First-principles data

| Crystal | Space group | System | Method | Remark | Result |
|---|---|---|---|---|---|
| amorphous InGaZnO4 | - | O atom (bonded to 2 In and 1 Ga; 3.64 Å from the defect) at interstitial H (charge -1; as H on metal; nearest metals In at 1.7 Å, Ga at 1.9 Å, Ga at 2.9 Å, In at 3.4 Å and In at 3.5 Å) | LAK on r2SCAN geometries | such values missed their lab check; a learned potential made the glass; usually not the lowest form at this charge; the sign means little, as η is near 1 | ¹⁷O NMR quadrupolar coupling parameter C_Q 3.97 MHz |
| reaction Rh(EtCp)* + O* → Rh(cyclo[C(CHCH3)CHCHCHCH])* + OH* on Rh(211) | - | - | harmonic transition-state theory on RPBE//rev-vdW-DF2 | - | log₁₀(k<sub>1</sub>/s⁻¹), forward step, per site with θ = 1 for each adsorbed reactant, T = 200 °C 3.7; log₁₀(k<sub>1</sub>/s⁻¹), forward step, per site with θ = 1 for each adsorbed reactant, T = 300 °C 5.4; log₁₀(k<sub>1</sub>/s⁻¹), forward step, per site with θ = 1 for each adsorbed reactant, T = 400 °C 6.6; base-10 logarithm of the per-site reverse rate constant in s⁻¹ at 300 °C and unit coverages 3.1 |
| monoclinic ZrO<sub>2</sub> | - | F<sub>O</sub>–V<sub>O</sub> complex, ground-state configuration in each charge state | HSE06 | not checked against measurements | lowest principal elastic dipole moment at charge +1 and E<sub>F</sub> = E<sub>v</sub> (positive sign: defect expands the lattice) -3.8 eV; intermediate principal value of the elastic dipole tensor (positive = expansive) for charge state +1, Fermi level at the VBM 1.5 eV; maximum principal elastic dipole, charge +1, E<sub>F</sub> − E<sub>VBM</sub> = 0 (positive for expansion) 2.7 eV |
| single-layer SnS with the SnS structure | - | at +4% strain along the armchair axis with the other axis held, uniform polarization reversal at fixed lattice | r2SCAN+rVV10 | not checked against measurements | polarisation switching barrier 171.06 meV per 4-atom cell |
| clean Ge(001)-2×1 | - | reaction SiHCl3(g) → SiCl3* + H* (dissociative adsorption) at neighbouring atoms of two dimers in one row (bare Ge and bare Ge), 2.56 nm² cell | HSE06-D3(BJ)//r2SCAN+rVV10 | not checked against measurements | adsorption energy before reaction (negative if bound) -0.60 eV; reaction energy relative to the separated reactants -1.69 eV |
| aqueous cleavage of the Si-O bond of Si(OH)-O at a bridgehead of the cage Si(OSiH2O)3SiH (a cluster model of SiO2) by OH⁻ | - | 3 extra explicit H2O, [etchant] = 1 M, associative pathway | PBE0-D3(BJ)/SMD//B3LYP-D4 | this method missed its lab check; the change with temperature is unreliable | lg(k/s⁻¹) per bond from Eyring theory at 80 °C and c(etchant) = 1 mol/L 3.1 |
| PdHg intermetallic | P2<sub>1</sub>3, No. 198 | DFT-r2SCAN optimised crystal structure | LAK | - | ballistic conductance per unit area across the (001) plane 0.558 ×10¹⁵ S/m²; ballistic conductance per unit area across the (110) plane 0.557 ×10¹⁵ S/m²; ballistic conductance per unit area across the (111) plane 0.567 ×10¹⁵ S/m² |
| magnesium oxide MgO | Fm-3m, No. 225 | under uniaxial tension along [100], all other stress components relaxed | r2SCAN | past the first instability in r2SCAN | [010] lateral strain at a longitudinal tensile strain of 12.5% -2.2 %; [010] lateral strain at a longitudinal tensile strain of 15% -2.5 %; [010] lateral strain at a longitudinal tensile strain of 17.5% -2.8 %; [010] lateral strain at a longitudinal tensile strain of 20% -3.1 %; [010] lateral strain at a longitudinal tensile strain of 22.5% -3.4 % |